How well do first-principles methods describe VAl10 (Fd-3m)?

### Band gap
| source | value | notes |
|---|---|---|
| lab | 0 eV | a metal, no gap |
| r²SCAN | 0.00 eV | calculated |

### Density
| source | value | notes |
|---|---|---|
| lab | 2.79 g/cm³ | pycnometric |
| r²SCAN | 2.89 g/cm³ | calculated |